With r2SCAN+rVV10, we obtain for tetragonal (P42/nmc) HfO2 with Ba on 3.12% of the cation sites and compensating vacancies on 1.56% of the O sites (clamped to the polar phase's (111) plane at +3% biaxial strain, in its own lowest orientation, one quasi-random Hf31BaO63 cell) (remark: the tetragonal cell is distorted, and is tetragonal only on average) an average AIM (Bader) charge of Ba of 1.54 e, an average AIM (Bader) charge of Hf of 2.73 e and an average AIM (Bader) charge of O of -1.37 e.
Calculations on vacancy-compensated Ba-doped ZrO2 (monoclinic, P21/c) with 3.12% Ba on cation sites and 1.56% vacancies on O sites (epitaxially strained to the (001) plane of the polar phase at +3% biaxial strain, in its own lowest-energy orientation, single Zr31BaO63 SQS) with r2SCAN+rVV10 yield an average AIM (Bader) charge of Ba of 1.55 e, an average AIM (Bader) charge of Zr of 2.68 e and an average AIM (Bader) charge of O of -1.34 e.